Calculated properties

Calculations on MoFeCoSi (F-43m, #216) with DFT-HSE06 yield a single-crystal elastic constant C44 of 123.3 GPa, a highest spin moment of any atom of 1.883 Bohr magnetons, a Poisson's ratio (Hill) of 0.350, a longitudinal acoustic velocity (polycrystalline average) of 6.184 km/s, a polycrystalline transverse sound velocity of 2.969 km/s and an elastic-constant Debye temperature TD of 433.3 K.

Calculations on Al2C3N6 (R-3c) with SevenNet-l3i5 (machine-learned potential) yield a single-crystal elastic constant C44 of 35.76 GPa, a Poisson's ratio (Hill) of 0.299, a longitudinal acoustic velocity (polycrystalline average) of 8.531 km/s, a polycrystalline transverse sound velocity of 4.567 km/s and an elastic-constant Debye temperature TD of 683.2 K.

With DFT-PBEsol, we obtain for ordered CdS0.8Te0.2 (R3m, #160) a single-crystal elastic constant C44 of 13.26 GPa, a Poisson's ratio (Hill) of 0.371, a longitudinal acoustic velocity (polycrystalline average) of 3.852 km/s, a polycrystalline transverse sound velocity of 1.746 km/s and an elastic-constant Debye temperature TD of 196.8 K.

With PET-OMat-S (machine-learned potential), we obtain for Al6PAs3Sb2 (P-4m2) a single-crystal elastic constant C44 of 44.64 GPa, a Poisson's ratio (Hill) of 0.262, a Vickers hardness (empirical model) of 5.280 GPa, a longitudinal acoustic velocity (polycrystalline average) of 5.456 km/s, a polycrystalline transverse sound velocity of 3.100 km/s and an elastic-constant Debye temperature TD of 350.2 K.

With PET-OMat-S (machine-learned potential), we obtain for SrCdWMoO8 (I-4, #82) a single-crystal elastic constant C44 of 13.96 GPa, a Poisson's ratio (Hill) of 0.374, a longitudinal acoustic velocity (polycrystalline average) of 4.093 km/s, a polycrystalline transverse sound velocity of 1.836 km/s and an elastic-constant Debye temperature TD of 255.1 K.

With AM05, we obtain for RbKHgTe (F-43m, #216) a single-crystal elastic constant C44 of 13.97 GPa, a Poisson's ratio (Hill) of 0.257, a longitudinal acoustic velocity (polycrystalline average) of 2.480 km/s, a polycrystalline transverse sound velocity of 1.418 km/s and an elastic-constant Debye temperature TD of 141.5 K.

With PET-OMat-S (machine-learned potential), we obtain for HfTiMoNi (P4mm, #99) a single-crystal elastic constant C44 of 33.68 GPa, a Poisson's ratio (Hill) of 0.365, a longitudinal acoustic velocity (polycrystalline average) of 4.650 km/s, a polycrystalline transverse sound velocity of 2.144 km/s and an elastic-constant Debye temperature TD of 285.5 K.

Calculations on TiW2O8 (P-3m1, #164) with PET-OMat-S+D3(BJ) (machine-learned potential) (remark: doubtful: the cell is unstable against strain in DFT) yield a single-crystal elastic constant C44 of 6.10 GPa and a Poisson's ratio (Hill) of 0.395.